DFT results

LDA run on NaInO (P4/mmm), -2.4% isotropic strain within the (001) plane finished: atomic volume = 15.1 A^3/atom
LDA run on NiFeO2 (Imma) (remark: doubtful: it includes the strain energy of another functional's geometry) finished: relative energy vs. R-3m ordering = 4.565 meV/atom
PBEsol run on Sc2O3 (P-3m1) finished: lowest zone-centre optic mode frequency (negative when imaginary) = 186.9 1/cm, average high-frequency dielectric constant = 5.195, long-wavelength refractive index n_∞ averaged over polarisation directions = 2.279, birefringence (n_e − n_o) = -0.107; vs observed: Sc2O3 (Ia-3): electronic permittivity = 3.96 (square of refractive index), refractive index = 1.91
MACE-MPA-0+D3(BJ) (machine-learned potential) run on YAlN2 (P-4m2) finished: Voigt–Reuss–Hill shear modulus = 25.74 GPa, polycrystalline Young's modulus (Hill) = 72.55 GPa, second-order elastic constant C11 = 236.4 GPa, second-order elastic constant C12 = 94.10 GPa, second-order elastic constant C13 = 129.7 GPa, second-order elastic constant C33 = 123.5 GPa
PBE run on Hf3NbO8 (P-4m2), -0.8% biaxial strain in the (110) plane (remark: doubtful: the average over energy may be far from the value at the Fermi level itself, and can even change the other way) finished: average DOS within approximately ±0.4 eV of the Fermi level = 0.262 states/eV per atom
HSE06@PBE run on MoSTe, 2D slab, uniaxial ε = -1% along the shortest lattice translation finished: calculated band gap E_g = 1.58 eV
r2SCAN run on ZrHfN2Br2, 2D slab, uniaxially strained in-plane by +3%, normal to a shortest lattice vector finished: calculated smallest direct gap = 2.513 eV
PET-OMat-S (machine-learned potential) run on InBa2AsO6 (P4/mmm) finished: second-order elastic constant C44 = 60.64 GPa
PBEsol run on BaSrPt2As2 (P-3m1), -3% uniaxial strain along [11-20] finished: ⟨ε_⊥⟩ = 1.161 %
PET-MAD-S 1.6 (machine-learned potential) run on Nb2WMo (Cmm2), +0.8% uniaxial strain along [100] finished: strain energy = 0.647 meV/atom, uniaxial stress (tension positive) = 1.524 GPa
PBE run on ordered Sn0.5Si0.5O2 (C2) finished: average electron effective mass = 0.66 m₀
PBE+D3 run on Ag3Br2I (I4/mmm) (remark: doubtful: it includes the strain energy of another functional's geometry) finished: ΔE_f = -0.43 eV per atom